Q: What does DFT (PBEsol) give for the band of the O-H stretch of OH bonded to Si (one mode per cell) at the reacting site after the step O-H* + (O)2HfCl2* → (O)3HfCl* + HCl (earlier: HfCl4 binds at O-H and loses Cl as HCl, then the grafted group loses Cl as HCl to another O-H) on amorphous SiO2 with 4.1 OH per nm² (1.5 nm² cell) (remark: such values missed their lab check in r2SCAN+rVV10; one small patch, and a learned potential made the glass; the product may have lower forms)?
A: The harmonic vibrational frequency is 3753 1/cm.

Task: estimate the r²SCAN+rVV10 result for the band of the antisymmetric deformation of CH3 bonded to Si (6 modes per cell) at the reacting site after the step SiMe3Cl → SiMe3* + Cl* on bare Si(100), with buckled dimers (p(2×2)) (1.2 nm² cell) (remark: the product may have lower forms).
Answer: harmonic vibrational frequency (intensity-weighted average) 1435 1/cm and harmonic wavenumber ν̃ of the deuterated analogue (D instead of H) 1036 1/cm

Task: estimate the r²SCAN+rVV10 result for a gain peak (mostly the wag of CH2 bonded to C and S) in the infrared difference spectrum (after less before, reacting groups only, field normal to the surface, 20 cm-1 line width) of the step OH* + EtSH → SEt* + H2O on hydroxylated m-HfO₂(1̄11) with 2.3 terminal and 2.3 bridging OH groups per nm² (1.3 nm² surface cell) (remark: such values missed their lab check in r2SCAN+rVV10; the product may have lower forms).
Answer: harmonic vibrational frequency 1279 1/cm

Q: What does rev-vdW-DF2 give for the band of the rock of NH2 bonded to Si (one mode per cell) at the reacting site before the step N-MoCl4* + NH3 → N-MoCl3(NH2)* + HCl (earlier: MoCl5 binds at N-H and loses Cl as HCl; one surface proton had also moved) on β-Si₃N₄(0001) with 6.0 NH₂/nm² and 6.0 NH/nm² (1.5 nm² surface cell) (remark: such values missed their lab check in r2SCAN+rVV10; less sure, as it couples to atoms that were held)?
A: The harmonic vibrational frequency is 854 1/cm.